## PdCo2PtGe2 (P-6m2, No. 187)
DFT-LDA results
net magnetization: 0.30 μB per atom

## MnNiAsBr (P3m1, No. 156), at a pressure of 4 GPa
PW91 results
net magnetization: 0.73 μB per atom